{"formula": "Ta2NbSiC4", "sg": "P3m1, no. 156", "case": "(11-20) face, 8.2 Å film", "xc": "HSE06", "remark": "doubtful: it includes the strain energy of another functional's geometry", "γ_surf [J/m2]": 1.97}
{"formula": "Heusler ScCu2Ga", "xc": "HSEsol", "density of states N(E) averaged over approximately E_F ± 0.4 eV [states/eV per atom]": 0.250}
{"formula": "Pt5GaAs", "sg": "P4/mmm", "case": "neutral Pt-on-As antisite, 28-atom cell", "xc": "r2SCAN", "average outward movement of the atoms coordinating the defect site [Å]": 0.078, "maximum atomic displacement in the host lattice [Å]": 0.107}
{"formula": "Rh3AuZn4 intermetallic", "sg": "Pmmm, no. 47", "case": "substitutional Ag on the Au site, 1 in 4", "xc": "r2SCAN", "length of lattice vector a [Å]": 3.101, "b [Å]": 4.212, "unit cell dimension c [Å]": 8.426, "average bond length at the dopant site (14 nearest neighbors) [Å]": 2.802, "lattice volume change on a per-atom basis [%]": -0.091}
{"formula": "barium gallium oxide (BaGa2O4)", "sg": "P6322, no. 182", "xc": "PBEsol", "volume per atom [Å³ per atom]": 15.7}
{"formula": "ZnMoO4", "sg": "P2/c", "case": "Ge substituting for O (2-fold site), 12.5% Ge", "xc": "PBEsol", "remark": "doubtful: the moment doesn't fit the electron count, so bands are partly filled on this k-mesh", "net μ_spin per cell [μB]": 1.863, "maximum spin magnetic moment on a single atom [μB]": 0.822}
{"formula": "rhombohedral La2CoMnO6", "case": "(11-20) face, 10.9 Å film", "xc": "r2SCAN", "maximum spin magnetic moment on a single atom [μB]": 2.752}
{"formula": "Ga7P2As2Sb3", "sg": "Cm, no. 8", "case": "neutral Ga vacancy defect (site 6 of 7), 42-atom cell", "xc": "HISS", "calculated E_gap (HOMO-LUMO) [eV]": 0.000}